[r2SCAN meta-GGA] monoclinic LiAg(SO4)2 [No. 14]: density ρ = 3.42 g/cc, E_hull (compound itself excluded from the hull) = 44 meV/atom, atomization energy per atom = 4.03 eV/atom
[r²SCAN+rVV10] Li2CuAlAs2 [Ibam]: density ρ = 4.25 g/cc, E_hull (compound itself excluded from the hull) = 10 meV/atom, atomization energy per atom = 3.45 eV/atom
[r2SCAN meta-GGA] orthorhombic Na2AuAs [No. 63], gap: G0W0, wavelength: 589, thickness: 100: calculated Kane energy at the minimum direct band gap = 0.70 eV
[optB86b-vdW] trigonal PbLu2I2 [No. 164]: density ρ = 7.98 g/cc, total density of states (TDOS) at EF = 0.115 per eV per atom
[r2SCAN meta-GGA] orthorhombic CaMg2NiIn2 [No. 63]: root mean square Fermi velocity = 6.04 10⁵ m/s, largest plasma frequency divided by the smallest = 1.28
[r²SCAN+rVV10] rhombohedral ZrBrCl [No. 160]: E_f = -1.77 eV/atom
[r²SCAN, of the electrons alone, at long wavelengths] RhAsTe [P213]: refractive index n = 4.692, birefringence magnitude = 0.000
[r2SCAN meta-GGA] wurtsalt ZnZrN2: electron effective mass for density of states calculations = 9.05 m0, effective electron mass mn* in the direction of lowest mass = 0.97 m0, heaviest principal electron mass = 12.35 m0, interband spacing to the next-higher band at the electron band edge = 2.24 eV, hole density-of-states effective mass = 1.22 m0, minimum eigenvalue of the hole effective-mass tensor = 0.46 m0